DFT results

| formula | system | theory | remark | transition level above valence band of 4H-SiC (+2/+1) [eV] | transition level above valence band of 4H-SiC (+1/0) [eV] | transition level above valence band of 4H-SiC (0/-1) [eV] | transition level above valence band of 4H-SiC (-1/-2) [eV] |
|---|---|---|---|---|---|---|---|
| V on Si's site with added H near the interface of nitrided SiO2 on the polar faces of 4H-SiC | interface 1, nitrided SiO2 against the Si face ((0001)) of 4H-SiC, 3.1 Å into the 4H-SiC | r2SCAN | one site in one model; not checked against measurements | 0.59 | 1.12 | 1.71 | 2.10 |